According to GGA-PBEsol, the Zr<sub>5</sub>RuFe<sub>4</sub> (110) surface (P4/mmm) (4.5 Å thick film) has a net magnetic moment μ of 0.43 μB per atom.
At the r²SCAN level, tetragonal Cs2IrCl4IBr (I4mm) shows a net magnetic moment μ of 0.11 μB per atom.
According to vdW-DF, the Sr<sub>3</sub>MnN<sub>3</sub> (0001) surface (P6<sub>3</sub>/m) (5.2 Å thick film) has a net magnetic moment μ of 0.14 μB per atom.
According to BEEF-vdW, Mn<sub>8</sub>CN (Fm-3m) has a net magnetic moment μ of 2.08 μB per atom.
According to r²SCAN+rVV10, CaCrO<sub>3</sub> (Pnma) (remark: not the ground state) has a net magnetic moment μ of 0.40 μB per atom.
At the HSE level, Fe2Co2SiGe (Pmn21) shows a net magnetic moment μ of 1.44 μB per atom.
According to SOGGA, the YFe<sub>2</sub>GeP (100) surface (I4mm) (3.9 Å thick film) has a net magnetic moment μ of 0.40 μB per atom.
At the HSE level, La<sub>3</sub>CoGa<sub>3</sub>Ge<sub>2</sub> (P-62m) shows a net magnetic moment μ of 0.08 μB per atom.
At the HSE level, FePd<sub>2</sub>Zn (P4/mmm) shows a net magnetic moment μ of 0.90 μB per atom.
According to GGA-PBEsol, the Ru<sub>2</sub>Co<sub>3</sub> (001) surface (Immm) (12.6 Å thick film) has a net magnetic moment μ of 0.77 μB per atom.
At the r²SCAN level, Fe5CoRh2 (I4/mmm) shows a net magnetic moment μ of 2.34 μB per atom.
According to GGA-PBEsol, the V<sub>2</sub>Se<sub>3</sub> (010) surface (Cm) (5.2 Å thick film) has a net magnetic moment μ of 0.35 μB per atom.
At the HSE level, the Ir<sub>4</sub>Co<sub>5</sub> (110) surface (I4/mmm) (11.0 Å thick film) shows a net magnetic moment μ of 1.42 μB per atom.
At the vdW-DF-C09 level, LiFe<sub>3</sub>C (Pm-3m) shows a net magnetic moment μ of 1.00 μB per atom.
According to vdW-DF-cx, a two-dimensional structure of ZrV<sub>2</sub>SnSe<sub>8</sub> (C2) (number of layers: 1) has a net magnetic moment μ of 0.17 μB per atom.
According to r²SCAN, the (100) surface of Sr2Fe2OSe2F2 (I4/mmm) (8.0 Å film) has a net magnetic moment μ of 0.89 μB per atom.
At the LAK level, MnScBiFeO<sub>6</sub> (R3) shows a net magnetic moment μ of 0.73 μB per atom.
According to r²SCAN, the CsCl-type ScCo (110) surface (10.9 Å thick film) has a net magnetic moment μ of 0.18 μB per atom.
At the r²SCAN level, the CoNi<sub>2</sub> (0001) surface (P-3m1) (18.0 Å thick film) shows a net magnetic moment μ of 1.08 μB per atom.
At the DFT-LDA level, the CoAg<sub>2</sub>Cu<sub>3</sub> (10-10) surface (P-3m1) (9.2 Å thick film) shows a net magnetic moment μ of 0.00 μB per atom.
At the r²SCAN level, SrVO<sub>3</sub> (P2<sub>1</sub>/m) shows a net magnetic moment μ of 0.20 μB per atom.
According to r²SCAN+rVV10, the NiTaO<sub>4</sub> (110) surface (I4<sub>1</sub>md) (7.0 Å thick film) has a net magnetic moment μ of 0.17 μB per atom.
According to r²SCAN+SOC, the ZrFeRhGa (110) surface (F-43m) (4.3 Å thick film) has a net magnetic moment μ of 0.44 μB per atom.
At the WC level, the (110) surface of MoMn2Ga (P4/mmm) (4.2 Å film) (remark: doubtful) shows a net magnetic moment μ of 1.18 μB per atom.
At the HSEsol level, the Gd<sub>2</sub>ZrO<sub>5</sub> (001) surface (Cmcm) (5.4 Å thick film) shows a net magnetic moment μ of 1.75 μB per atom.
At the HISS level, a slab cut parallel to the (100) plane of AgNiO<sub>2</sub> (around 10 Å in thickness, indices relative to the ordered structure's axes, outermost O exchanged for S) shows a net magnetic moment μ of 0.25 μB per atom.
At the LDA (VWN) level, TaVGe (P-62m) shows a net magnetic moment μ of 0.29 μB per atom.
At the DFT-LDA level, the hcp Ni (11-20) surface (6.1 Å thick film) shows a net magnetic moment μ of 0.67 μB per atom.
At the GGA-PBEsol level, La<sub>2</sub>ZnCrO<sub>6</sub> (R-3) shows a net magnetic moment μ of 0.20 μB per atom.
At the GGA-PBEsol level, Fe2RhAu (I4/mmm) shows a net magnetic moment μ of 1.63 μB per atom.
According to optB86b-vdW, CuNiCo<sub>6</sub>Al<sub>4</sub> (I4/mmm) has a net magnetic moment μ of 0.24 μB per atom.
According to r²SCAN, the Mn<sub>2</sub>RuSn (110) surface (F-43m) (4.3 Å thick film) has a net magnetic moment μ of 2.10 μB per atom.